First-principles data

Formula  Space group  Case  Theory  Result
C4 Cr1 Ti4 V1  C2/m  biaxial ε∥ = -2.4%, (001) plane  r²SCAN  density of states within about 0.2 eV of the Fermi energy 0.502 states/eV per atom
C2 N3 Zr5  C2/m  -  r²SCAN  density of states within about 0.2 eV of the Fermi energy 0.237 states/eV per atom
Fe1 Ni1 Pt1  P3m1  biaxial ε∥ = -1.5%, (0001) plane  GGA-PBEsol  density of states within about 0.2 eV of the Fermi energy 0.828 states/eV per atom; average Fermi velocity 4.211 10⁵ m/s; near-EF spin polarization -56.87 %; largest single-site spin moment (m_max) 2.810 μB
cadmium tin nitride (CdSnN₂)  R3m  -  GGA-PBEsol  density of states within about 0.2 eV of the Fermi energy 0.177 states/eV per atom; average Fermi velocity 1.942 10⁵ m/s
VNbO4  Cmmm  +2% biaxial strain in the (100) plane, other dimensions held  AM05  density of states within about 0.2 eV of the Fermi energy 0.651 states/eV per atom; near-EF spin polarization 90.03 %; largest single-site spin moment (m_max) 1.685 μB
Pt2Ni2GeSi3  Pm  +2% uniaxial strain along [100]  GGA-PBEsol  density of states within about 0.2 eV of the Fermi energy 0.257 states/eV per atom; elastic strain energy 2.973 meV/atom; uniaxial tensile stress (negative in compression) 3.507 GPa
AlVC2  P3m1  +2% biaxial strain in the (0001) plane  DFT-LDA  density of states within about 0.2 eV of the Fermi energy 0.290 states/eV per atom
NbMoS4  P-6m2  -  r²SCAN  density of states within about 0.2 eV of the Fermi energy 0.417 states/eV per atom
TiSi2-type titanium digermanide  -  -  GGA-PBE  density of states within about 0.2 eV of the Fermi energy 0.372 states/eV per atom
MnCoB4  Pmm2  -1.2% biaxial strain in the (001) plane  GGA-PBEsol  density of states within about 0.2 eV of the Fermi energy 0.267 states/eV per atom; elastic strain energy 4.681 meV/atom; mean in-plane stress (negative in compression) -8.257 GPa
Fe1 Ni1 Pt2  P4/mmm  -  vdW-DF-C09  density of states within about 0.2 eV of the Fermi energy 0.850 states/eV per atom; average Fermi velocity 3.478 10⁵ m/s; near-EF spin polarization -54.18 %; largest single-site spin moment (m_max) 3.218 μB
rock-salt InAs  Fm-3m  +0.8% biaxial strain in the (111) plane  PBEsol+SOC  density of states within about 0.2 eV of the Fermi energy 0.572 states/eV per atom; average Fermi velocity 8.151 10⁵ m/s